compound  case  method  remark  site-projected s spin magnetisation (PAW sphere) [electrons]  p component of the local spin magnetization in the PAW sphere [electrons]  atomic d spin population ρ<sub>d</sub> within the PAW radius [electrons]
InGaZnO<sub>4</sub> (amorphous, low density, 4.75 g/cm³)  Ga atom (neighbours O at 1.88, 1.90 and 1.92 Å; nearest metal Ga at 2.81 Å; 1.78 Å from the defect) with the most spin in its sphere at an O vacancy with two H 3.0 Å away (charge +1; as H2; the missing O was bonded to 1 Ga and 2 Zn; the metals nearest to the vacant site are Ga at 1.8 Å, Zn at 2.6 Å, Zn at 2.8 Å, In at 3.1 Å and Ga at 3.7 Å)  r2SCAN  a learned potential made the glass; the structure isn't a minimum in HSE06; this form is never the stable one in HSE06  0.152  0.118  0.005